First-principles data

At the DFT-r2SCAN level, Au2AgSn [P4/mmm] shows a DOS within ~0.4 eV of EF of 0.288 states/eV per atom.

According to DFT-PBEsol, a Re substitutional on Ge in A15 Mo3Ge (1 in 8) has a substitution energy of 1.47 eV.